First-principles data

DFT-r2SCAN gives Co2As2O7 (P21/c) a bulk modulus of 102 GPa.
DFT-r2SCAN gives Sc3TlO6 (Ia-3) a bulk modulus of 171 GPa.
DFT-r2SCAN gives AlW2GeSi2 (P4mm) a bulk modulus of 207 GPa.
DFT-r2SCAN predicts that CoCrB8 (P2/m) has a bulk modulus of 263 GPa.
r2SCAN+rVV10 gives half-Heusler MgLiSb a bulk modulus of 41 GPa.
DFT-r2SCAN gives SnZrScLa2SiN (C2/m) a bulk modulus of 82 GPa.
r2SCAN+rVV10 gives RbSbS3 (P21) a bulk modulus of 19 GPa.
DFT-PBEsol gives ZnPt5Ta (P4/mmm) a bulk modulus of 222 GPa.